Simulation summary

| Crystal | Symmetry | Method | Result |
|---|---|---|---|
| V2TiSb | P42/mmc | r²SCAN + SOC | magnetic anisotropy constant 0.12 MJ/m³; magnetic anisotropy energy 0.024 meV per magnetic atom |
| CrMnCoGa | Imm2 | r²SCAN + SOC | magnetic anisotropy constant 0.15 MJ/m³; magnetic anisotropy energy 0.016 meV per magnetic atom |
| Al3Ni12V | P4/mmm | r²SCAN + SOC | magnetic anisotropy constant 0.14 MJ/m³; magnetic anisotropy energy 0.030 meV per magnetic atom |
| Pt2Pd3Fe2 | C2/m | r²SCAN + SOC | magnetic anisotropy constant 1.44 MJ/m³; magnetic anisotropy energy 0.46 meV per magnetic atom; magnetic anisotropy field 3.8 T; magnetic hardness parameter 1.40; bound on the energy product 185 kJ/m³ |
| AlFe5 | Cmmm | r²SCAN + SOC | magnetic anisotropy constant 0.39 MJ/m³; magnetic anisotropy energy 0.035 meV per magnetic atom; magnetic anisotropy field 0.47 T; magnetic hardness parameter 0.34; bound on the energy product 602 kJ/m³ |
| InCuNi14 | Amm2 | r²SCAN + SOC | magnetic anisotropy constant 0.32 MJ/m³; magnetic anisotropy energy 0.025 meV per magnetic atom; magnetic anisotropy field 1.4 T; magnetic hardness parameter 1.08; bound on the energy product 68 kJ/m³ |
| ZnNi12Si3 | P4/mmm | r²SCAN + SOC | magnetic anisotropy constant -0.050 MJ/m³; magnetic anisotropy energy -0.010 meV per magnetic atom |
| Al2Pt9Mo | P4/mmm | r²SCAN + SOC | magnetic anisotropy constant 0.35 MJ/m³; magnetic anisotropy energy 0.39 meV per magnetic atom |
| Zn2Rh4FeV | P4/mmm | r²SCAN + SOC | magnetic anisotropy constant 0.0025 MJ/m³; magnetic anisotropy energy 0.0017 meV per magnetic atom |
| FeMn3La2Si4 | P-4m2 | r²SCAN + SOC | magnetic anisotropy constant 0.48 MJ/m³; magnetic anisotropy energy 0.13 meV per magnetic atom |
| Ti5Mn4Pt | P4/mmm | r²SCAN + SOC | magnetic anisotropy constant -0.17 MJ/m³; magnetic anisotropy energy -0.073 meV per magnetic atom |
| CoFeLaSi2 | I-4m2 | r²SCAN + SOC | magnetic anisotropy constant 0.56 MJ/m³; magnetic anisotropy energy 0.14 meV per magnetic atom |
| Pt3Co2Ti4 | P-3m1 | r²SCAN + SOC | magnetic anisotropy constant 0.19 MJ/m³; magnetic anisotropy energy 0.078 meV per magnetic atom |
| Al2IrFe | P4/mmm | r²SCAN + SOC | magnetic anisotropy constant 1.17 MJ/m³; magnetic anisotropy energy 0.38 meV per magnetic atom |
| AlIrNiTa | I-4m2 | r²SCAN + SOC | magnetic anisotropy constant 1.26 MJ/m³; magnetic anisotropy energy 0.45 meV per magnetic atom; magnetic anisotropy field 15 T; magnetic hardness parameter 6.03; bound on the energy product 9 kJ/m³ |
| FePS | P2/m | r²SCAN + SOC | magnetic anisotropy constant 0.012 MJ/m³; magnetic anisotropy energy 0.0030 meV per magnetic atom |
| GaPt6Ni2 | P42/mnm | r²SCAN + SOC | magnetic anisotropy constant 0.71 MJ/m³; magnetic anisotropy energy 0.28 meV per magnetic atom; magnetic anisotropy field 7.6 T; magnetic hardness parameter 4.05; bound on the energy product 11 kJ/m³ |
| AlVB4 | Immm | r²SCAN + SOC | magnetic anisotropy constant 0.0049 MJ/m³; magnetic anisotropy energy 0.0015 meV per magnetic atom |
| GeV2O4F2 | Pnma | r²SCAN + SOC | magnetic anisotropy constant 0.12 MJ/m³; magnetic anisotropy energy 0.038 meV per magnetic atom |
| Al5Co2Y3 | P4/mbm | r²SCAN + SOC | magnetic anisotropy constant 0.052 MJ/m³; magnetic anisotropy energy 0.030 meV per magnetic atom |
| ZnCoMn2 | P4mm | r²SCAN + SOC | magnetic anisotropy constant -0.83 MJ/m³; magnetic anisotropy energy -0.090 meV per magnetic atom |
| PdFe3As4 | Pm | r²SCAN + SOC | magnetic anisotropy constant 0.057 MJ/m³; magnetic anisotropy energy 0.014 meV per magnetic atom |
| MnB2 (manganese diboride) | Immm | r²SCAN + SOC | magnetic anisotropy constant 0.37 MJ/m³; magnetic anisotropy energy 0.15 meV per magnetic atom |
| RuCrCa2O6 | C2/m | r²SCAN + SOC | magnetic anisotropy constant 0.26 MJ/m³; magnetic anisotropy energy 0.089 meV per magnetic atom |
| Ir2NiV3 | Cmmm | r²SCAN + SOC | magnetic anisotropy constant 0.22 MJ/m³; magnetic anisotropy energy 0.053 meV per magnetic atom |
| Cr2Rh3 | I4/mmm | r²SCAN + SOC | magnetic anisotropy constant 1.75 MJ/m³; magnetic anisotropy energy 0.37 meV per magnetic atom |
| GaCo2MnC | P4/mmm | r²SCAN + SOC | magnetic anisotropy constant 0.12 MJ/m³; magnetic anisotropy energy 0.014 meV per magnetic atom |
| Ta4FeAl | P4/mcc | r²SCAN + SOC | magnetic anisotropy constant -3.29 MJ/m³; magnetic anisotropy energy -2.0 meV per magnetic atom |
| FePd9Sb2 | P4/mmm | r²SCAN + SOC | magnetic anisotropy constant -0.060 MJ/m³; magnetic anisotropy energy -0.070 meV per magnetic atom |
| Co5LaP3 | Cmcm | r²SCAN + SOC | magnetic anisotropy constant 0.016 MJ/m³; magnetic anisotropy energy 0.0023 meV per magnetic atom; magnetic anisotropy field 0.12 T; magnetic hardness parameter 0.43; bound on the energy product 20 kJ/m³ |
| CuCo5Mg2B2 | Pbam | r²SCAN + SOC | magnetic anisotropy constant 0.061 MJ/m³; magnetic anisotropy energy 0.0082 meV per magnetic atom |
| Ni12Cr3W | P4/mmm | r²SCAN + SOC | magnetic anisotropy constant 0.51 MJ/m³; magnetic anisotropy energy 0.19 meV per magnetic atom; magnetic anisotropy field 2.3 T; magnetic hardness parameter 1.44; bound on the energy product 62 kJ/m³ |